Calculated properties

Q: What does r2SCAN-D4/SMD//B3LYP-D4 give for the aqueous cleavage of the Si-N bond of Si(OSi(OH)3)(OH)2-NHSiH3 (a cluster model of nitride with silica on it) by HO2⁻ (keeping its O-O bond) (3 further explicit waters, etchant at 1 mol/L, associative path) (remark: this method missed its lab check)?
A: The Gibbs energy change ΔG for forming the prereaction complex from the separated reactants at 25 °C is -30.0 kJ mol⁻¹, the first transition-state free energy referenced to the reactants at infinite separation (silicon–oxygen bond formation, 25 °C) is 2.4 kJ mol⁻¹, the ΔG(INT1, adduct) at 25 °C relative to separated reactants is -11.0 kJ mol⁻¹, the free energy of the hydrogen-transfer transition state TS2 with respect to the isolated reactants at 25 °C is 7.2 kJ mol⁻¹, the ΔG(separated reactants → adduct Int2) at 25 °C is -17.6 kJ mol⁻¹ and the relative Gibbs energy of TS3 (Si-N scission, 25 °C, separated reactants = 0) is -7.5 kJ mol⁻¹.

Q: What does TASK give for W on Ga's site with added H near the interface of amorphous Al2O3 on β-Ga2O3(-201) (0.3 Å into the β-Ga2O3 from interface 1) (remark: one site in one model; shallow levels aren't counted; the passivant doesn't stay bonded at the defect; includes a wider rearrangement of the stack; its depth differs with its charge)?
A: The most stable charge state q with Fermi level at the valence-band maximum of β-Ga2O3 is 4 e and the stable charge state at EF = CBM of β-Ga2O3 is -3 e.

Q: What does ωB97M-V/C-PCM//B3LYP-D4 give for aqueous Si–Si bond cleavage in SiF3-SiH3 (a cluster model of silicon) by H2O with the assistance of NH3 (associative attack at 1 molar etchant, with 3 more water molecules included explicitly) (remark: this method missed its lab check)?
A: The ΔG‡ at 25 °C (maximum rise in G from the reactants or any prior minimum) is 73.9 kJ mol⁻¹ and the log10 of the Eyring rate constant per bond (s⁻¹) at 25 °C and 1 M etchant is -0.1.

Task: estimate the DD-PBE0 on HSE06 geometries result for C(O)–La(Hf) in monoclinic HfO2 in P2_1/c, #14 (charge 0, spin 1/2, on the O site with 4 Hf at a mean 2.20 Å, about C1 symmetry, nucleus: La with 6 O at 2.24 to 2.45 Å and 1 C at 2.56 Å, part of the defect, 2.56 Å from the atom with the most spin).
Answer: local spin population from Voronoi analysis 0.028 electrons

Q: What does rev-vdW-DF2 give for MoCl5 adsorbed on CH3-precovered Mo(321) with 7.2 CH3 per nm² (supercell area of 1.11 nm²) (remark: the layer rearranges into a higher form than its reference, and a lower one may exist; the search may have missed a lower arrangement of the layer)?
A: The net adsorbate charge (Bader partitioning of the electron density) is -1.77 e, the ΔΦ (after minus before adsorption) is 1.04 eV and the upper end of the adsorbate's harmonic vibrational spectrum is 369 cm-1.

Q: What does LAK on r2SCAN geometries give for an O atom (bonded to 2 Ga and 2 Zn at 1.87 to 2.13 Å) in amorphous gallium-zinc oxide (1:2 Ga:Zn) (sample 4, generated by quenching, no defect introduced) (remark: such values missed their lab check; a learned potential made the glass)?
A: The nuclear quadrupole coupling constant C_Q of ¹⁷O is -1.40 MHz.

Q: What does PBEsol on HSE06 geometries give for Zr(Al)–V(N) in wurtzite AlN (charge 0, spin 1, about Cs symmetry, nucleus: N with 4 Al at 1.90 to 1.94 Å and 1 Zr at 2.86 Å, 2.86 Å from the atom with the most spin)?
A: The ¹⁴N isotropic hyperfine coupling constant is 7.34 MHz, the ¹⁴N anisotropic hyperfine constant b (A∥ = a + 2b) is 0.81 MHz, the quadrupolar coupling constant CQ for nitrogen-14 is 0.69 MHz and the local spin population from Voronoi analysis is 0.054 electrons.

Q: What does ωB97M-V//ωB97X-D3(BJ) give for gaseous V(SiMe3)Cl2 (name: dichloro(trimethylsilyl)vanadium) (remark: not checked against measurements)?
A: The EA_ad is 2.46 eV.

Task: estimate the harmonic transition-state theory on r2SCAN+rVV10//rev-vdW-DF2 result for the reaction ScCp3* → ScCp2* + (Cp)* on Al/Sc-terminated Al3Sc(111) precovered with 2.5 CH3CH(CH2)CH3 per nm² (2.03 nm² cell) (remark: the same calculation in rev-vdW-DF2 missed its lab check on clean surfaces' barriers; the barrier may be too high, as the path starts above the reactants' lowest state; any barrier to entering the layer is left out; only an estimate, as no saddle converged; may be too fast, as any rise to the separated fragments isn't counted).
Answer: log10(sr) at 300 °C, with sr the reactive sticking coefficient without blocking by the layer 0.0

Task: estimate the ωB97M-V/C-PCM//B3LYP-D4 result for the tin-oxo resist model compound Sn(OH)3-OSn(OH)2CH3 undergoing Sn–O cleavage by HCl in aqueous medium (1 M pre-complexed etchant, +3 explicit H2O, new metal-ligand bond forms first) (remark: this method missed its lab check; includes the metal's uptake of water; the metal may hold too few waters; forms with a further bridge, which can be much lower, were left out).
Answer: Gibbs energy change ΔG for forming the prereaction complex from the separated reactants at 25 °C -75.3 kJ mol⁻¹ and first transition-state free energy referenced to the reactants at infinite separation (tin–chlorine bond formation, 25 °C) -54.6 kJ mol⁻¹

Q: What does HSE give for N(O) in theta-Al2O3 (at the O site with 3 Al neighbors (average distance 1.83 Å), spin moment 1 μB in the +2 charge state and 0 μB in the +1 charge state, with the +1 charge state in a metastable structure) (remark: such energies were too low in their lab check)?
A: The classical (Franck-Condon) emission energy for radiative electron capture at charge +2 is 3.13 eV and the Franck-Condon photoionization energy for hole release from charge +2 is 3.45 eV.

Q: What does r2SCAN on HSE06 geometries give for N on P's site next to Si on Ga's site in zinc-blende GaP in F-43m (charge 0, spin 1/2, about Cs symmetry, nucleus: Si with 1 N at 1.83 Å and 3 P at 2.32 to 2.33 Å, part of the defect and with the most spin) (remark: probably depends on the cell's size; the isotropic part lacks core polarization)?
A: The isotropic hyperfine interaction with the ²⁹Si nucleus is -269 MHz and the A_dip(²⁹Si) (A∥ = A_iso + 2A_dip) is -2.59 MHz.

Q: What does transition-state theory on r2SCAN+rVV10 give for an isolated Zr adatom at the A step of stepped Re(0001) (square microfacet) (remark: this method missed its lab check on barriers)?
A: The edge-diffusion jump rate per path along the base of the step at 25 °C is 7.8e+09 s⁻¹, the edge-diffusion jump rate per path along the base of the step at 100 °C is 2.5e+10 s⁻¹ and the edge-diffusion jump rate per path along the base of the step at 250 °C is 9e+10 s⁻¹.

Task: estimate the HSE06-D3(BJ)//r2SCAN+rVV10 result for the etch step *InCl + Cl2(g) → *InCl-Cl + Cl (on 1 P), where Cl is shared with In (Cl2 splitting its Cl-Cl bond; once the site has reacted with 1 Cl2) on clean (110) surface of InP (1.47 nm² supercell) (remark: not checked against measurements; a barrierless path may exist; a higher saddle may lie on the way; a lower path may exist; the saddle covers only a later part of the step; the saddle covers only part of the step).
Answer: transition-state energy relative to the final state, ETS − EFS 0.01 eV

Q: What does binary-encounter-Bethe (BEB) theory on G0W0 levels//ωB97X-D3(BJ) give for gaseous Mo(PMe3)2 (name: bis(trimethylphosphine)molybdenum) (remark: not checked against measurements; G0W0's first level is far from the vertical ionization energy)?
A: The Maxwellian EII rate coefficient at kT_e = 2 eV is 1.5e-14 m³/s, the Maxwellian EII rate coefficient at kT_e = 3 eV is 4.4e-14 m³/s, the Maxwellian EII rate coefficient at kT_e = 5 eV is 1.3e-13 m³/s and the Maxwellian EII rate coefficient at kT_e = 10 eV is 4.2e-13 m³/s.

Q: What does PBEsol ΔSCF on r2SCAN+rVV10 geometries give for an N atom (in a molecule with no bond to the surface; bonded to 3 H; accepting an H bond from O, donating an H bond to O) of intact adsorbed NH3 on (101)-oriented α-cristobalite SiO2 with surface concentrations of 2.4 × 10¹⁴ OSi(CH3)3/cm² and 2.4 × 10¹⁴ OH/cm² (areal coverage of 0.61 per square nanometer) (remark: not checked against measurements; one of several forms of this termination)?
A: The shift in N 1s core ionisation energy relative to nitrogen attached to 3 H in NH3 gas is -1.13 eV.

Task: estimate the r2SCAN+rVV10 result for the reaction Si-Si + CH3OH → Si-OCH3 + H-Si of one molecule with one Si-Si bond in hydrogenated a-Si containing 10 atomic percent hydrogen (represented by H12Si108) (at one 2.45 Å bond picked for a low transition state, with the attacked Si bonded to 1 H and 3 Si, and the leaving Si to 4 Si at angles of 109°, 119° and 122° to the bond) (remark: barely checked against measurements; a learned potential made the glass; probably about 0.2 eV too low, to judge by coupled cluster on molecules).
Answer: barrier height from the molecule's lowest-energy configuration adjacent to the bond 1.20 eV

Q: What does r²SCAN give for antipolar orthorhombic Hf0.5Zr0.5O2 (Pbca) with 6.25 cat.% La, 3.12 cat.% Ce and charge-compensating oxygen vacancies (1.56% of O sites) (relaxed lattice parameters and positions (zero stress), one Zr15Hf14La2CeO63 SQS, no configurational averaging) (remark: not checked against measurements)?
A: The shortest lattice parameter of the pseudocubic cell is 5.072 Å, the length of the middle pseudocubic axis is 5.150 Å and the maximum pseudocubic lattice parameter is 5.286 Å.

Q: What does r2SCAN molecular dynamics give for one impact of a neutral 5 eV H atom on restructured amorphous Si3N4 with fluorine and NH (impinging along the normal, aimed 0.1 Å from the highest Si, with the line 0.69 Å from an F atom 0.6 Å over the top and 0.10 Å from an Si atom 0.8 Å under the top, surface at 0 K, depths below the host's highest atom (above it negative)) (remark: the total energy wasn't well conserved; one trajectory, not a mean; a learned potential made the glass)?
A: The kinetic energy (KE) of the bombarding particle after 54.1 fs is 3.38 eV.

Task: estimate the GGA-PBEsol result for the Co monomer on Cu(100) with a quarter of the first-layer atoms replaced by Pt (remark: not checked against measurements; the added element's arrangement is assumed).
Answer: minimum activation energy for surface diffusion by hopping 0.800 eV and activation energy for adatom exchange with a surface atom 0.939 eV

Q: What does PBEsol ΔSCF on r2SCAN+rVV10 geometries give for an N atom (bonded to 2 C and W) of intact adsorbed W(NtBu)2(NMe2)2 on clean C54-TiSi2(001) (areal coverage of 0.64 per square nanometer) (remark: not checked against measurements; the thin slab distorts; the surface is metastable, as it has a lower form; partly dissociated, with a bond stretched by over 18%; a bond of the surface opens)?
A: The core-level N 1s binding-energy shift (relative to N bonded to 2 C and W in gaseous W(NtBu)2(NMe2)2, after adding the adsorbate-free surface's work function) is -1.78 eV.

Q: What does a mean-field microkinetic model on r2SCAN+rVV10//rev-vdW-DF2 (worse than guessing on published processes) give for a three-step thermal ALD cycle Co(Me-amd)2 → O2 → CH3OH depositing Co on Co(0001) (doses: 10 Pa for 2 s then 100 Pa for 10 s then 100 Pa for 10 s, with 5 s purges, Me-amd: N,N'-dimethylacetamidinate) (remark: this model missed its lab check; the model has no sink for the precursor's carbon, so any that stays limits growth; the precursor may be bound too weakly, as this method favours another spin; saturation is unsure, as dense layers rebuild the surface; no growth of Co, with solid Co3O4 favoured; that may be false, as this functional puts deposition too far uphill)?
A: The net GPC (Co, 100 °C) is 0.00 atoms/nm², the net GPC (Co, 200 °C) is 0.00 atoms/nm² and the net GPC (Co, 300 °C) is 0.00 atoms/nm².

Q: What does binary-encounter-Bethe (BEB) theory on G0W0 levels//ωB97X-D3(BJ) give for gaseous Ca(allyl)2 (name: bis(allyl)calcium) (remark: this method missed its lab check)?
A: The total electron ionization (EI) cross-section maximum is 20.6 Å².

Task: estimate the harmonic transition-state theory on r2SCAN+rVV10//rev-vdW-DF2 result for the dissociation of adsorbed H2O to adsorbed OH and H on Ir(211) with 1.6 preadsorbed acetylacetonate ligands per nm² (1.82 nm² cell, acac: acetylacetonate) (remark: the same calculation in rev-vdW-DF2 missed its lab check on clean surfaces' barriers; the layer has a lower arrangement that the search missed; counts from the reactant's rearranged layer; the top may be too high, as its layer is in a higher form than the reactant's; the search may have missed a lower arrangement of the layer).
Answer: log10 of the reverse rate constant in s⁻¹ at 300 °C, per site at unit coverages 1.2